Simulation summary

ZrGa (I4_1/amd, No. 141)
functional: the RPA on formation and cohesion (on PBEsol's orbitals)
E_coh (RPA): 5.03 eV atom⁻¹